Simulation summary

Compound	Functional	Remark	Work of separation W_sep to relaxed, clean crystal surfaces [J m⁻²]
Σ31 (651)[-111] symmetric tilt grain boundary in bcc Ta	r²SCAN	not checked against measurements; may depend on the cell's size	4.38